| Formula | Space group | Case | Theory | Remark | A_iso(²⁵Mg) [MHz] | Axial component b of the ²⁵Mg hyperfine tensor (A∥ = A_iso + 2b) [MHz] |
|---|---|---|---|---|---|---|
| anatase TiO2 | I41/amd | Mg on Ti's site next to N on O's site, charge 0, spin 1/2, about Cs symmetry, nucleus: Mg with 5 O at 1.95 to 2.09 Å, part of the defect, 2.71 Å from the atom with the most spin | DD-PBE0 on HSE06 geometries | the isotropic part lacks core polarization | 0.11 | -0.15 |
| alpha-Al2O3 | R-3c | C on Al's site next to Mg on Al's site, charge +3, spin 3/2, about C1 symmetry, nucleus: Mg with 6 O at 1.94 to 2.11 Å, part of the defect, 3.57 Å from the atom with the most spin | r²SCAN on HSE06 geometries | the ground state is unsure; the isotropic part lacks core polarization | -0.01 | -0.05 |
| MgO | - | boron-boron pair (B_Mg–B_Mg), charge +1, spin 1/2, about C2 symmetry, nucleus: Mg with 6 O at 2.00 to 2.15 Å and 1 B at 2.43 Å, 2.43 Å from the atom with the most spin, mean of 2 alike | hybrid DFT (HSE06) | this charge is never the stable one; the isotropic part lacks core polarization | -1.05 | -0.16 |
| c-BN | - | magnesium-carbon pair (Mg_B–C_N), charge +1, spin 1/2, about C1 symmetry, nucleus: Mg with 3 N at 1.86 to 1.93 Å and 1 C at 1.92 Å, part of the defect, 1.93 Å from the atom with the most spin | PBEsol on HSE06 geometries | probably depends on the cell's size; the isotropic part lacks core polarization | 3.69 | -1.51 |